First-principles data

crystal	symmetry	theory	CIELAB lightness	CIELAB a*	CIELAB b* (+ yellow, − blue)	chroma C*
La2GaAl3	Pmm2	r2SCAN	74	0.00	-3	3
H7 Hf2 Yb1	I4mm, #107	r2SCAN	70	1	4	4
Mg2 Sc1 Zr1	P4mm, #99	r2SCAN	83	-1	1	2
Ni1 Y1	Cmcm, #63	r2SCAN	81	0.00	2	2
Ca3 Cu2 In3	C2/m, #12	r2SCAN	81	-3	5	6
Bi1 Ga2 La1	P4/mmm, #123	r2SCAN+rVV10	87	3	5	6
Fr2GdF6	P-62m	r2SCAN	21	-1	-6	6
SrScIr4	F-43m	r2SCAN	88	2	-2	2